DFT results

| compound | symmetry | functional | result |
|---|---|---|---|
| Al2HfSe5 | P21/m, #11 | r²SCAN+rVV10 | formation energy -1.18 eV/atom |
| Na3LaBi2Se6 | C2/m, #12 | r²SCAN+rVV10 | bulk modulus K 40 GPa |
| MnP-type vanadium monosulfide | - | DFT (LDA) | dimensionless spin-fluctuation-mediated repulsion μₛ 0.67 |
| MnRu2O6 | P-31m, #162 | r²SCAN+U | bulk modulus K 114 GPa |